Q: What does LDA (VWN) give for Sr3PtAl2InSn2 (Amm2) (remark: doubtful: it includes the strain energy of another functional's geometry)?
A: The ΔH_mix relative to Sr3PtIn3Sn2 (P-62m) and Sr3PtAl3Sn2 (P-62m) is -1.369 meV/atom.